## gas-phase reaction Si(nPr)F3 → SiHF3 + propene
transition-state theory on CCSD(T)//PBE0-D3(BJ) results
remark: not checked against measurements
log10 of the high-pressure rate constant in s⁻¹ (200 °C): -24.7
log10 of the high-pressure rate constant in s⁻¹ (300 °C): -18.0
log10 of the high-pressure rate constant in s⁻¹ (400 °C): -13.4